Q: What does DFT-r2SCAN give for Sr₆STeSe₄ [#12] (using the Ba₆STeSe₄ cell parameters)?
A: The lowest q = 0 optical phonon frequency ν_opt (minus sign if imaginary) is 50.90 1/cm, the average ε∞ is 4.490 and the n∞ (orientational average) is 2.119.